First-principles data

Task: estimate the rev-vdW-DF2 result for HgTaF6 (P-1).
Answer: volume 18 Å³/atom

Task: estimate the PBEsol+DMFT at 600 K result for LaTiN2 (P4/nmm) (double counting: following, kelvin: 600).
Answer: magnetic ions' share of the states at the poorer edge of the gap by DMFT, taken as 0 if there is no gap or a wide band sets it 0.00 %

Q: What does r2SCAN give for barium titanium telluride (Ba2Ti2Te5) (Pm) (remark: the magnetic order is undecided)?
A: The largest atomic moment is 0.95 μB, the magnetisation is 0.08 T, the size of the spin polarisation at Fermi level is 68 % and the lead of parallel spins over the best other order is 0.0 meV per magnetic atom.

Task: estimate the r²SCAN+rVV10 result for magnesium palladium indium antimonide (Mg3Pd3In3Sb8) (R3m) (no spin).
Answer: formation energy -0.4 eV/atom

Task: estimate the r²SCAN+rVV10 result for zirconium niobium sulfide (ZrNbS3) (P1).
Answer: density 4.89 g/cm³, cohesive energy 6.05 eV/atom and states at Fermi level 0.012 per eV per atom

Q: What does r2SCAN give for titanium copper silicide (TiCu3Si3) (Amm2)?
A: The volume is 13 Å³/atom.

Q: What does r²SCAN+rVV10 give for Cs3InBi2 intermetallic (Ibam)?
A: The bulk modulus is 11 GPa.

Task: estimate the r²SCAN+U result for calcium copper oxide (CaCu2O3) (Pmmn).
Answer: volume 12 Å³/atom

Task: estimate the r2SCAN result for TiIn2Ge (I4/mmm).
Answer: formation energy -0.1 eV/atom

Q: What does r2SCAN give for manganese nickel silicide (Mn3NiSi4) (P21)?
A: The formation energy is -0.3 eV/atom.

Q: What does r2SCAN give for gold molybdenum oxide (Au4MoO4) (P21/c)?
A: The density is 11.95 g/cm³, the energy above competing phases is 64 meV/atom, the cohesive energy is 4.29 eV/atom and the states at Fermi level is 0.22 per eV per atom.

Q: What does r²SCAN+rVV10 give for a (101)-oriented surface of O2 Te1 (P212121)?
A: The surface energy is 0.5 J/m2.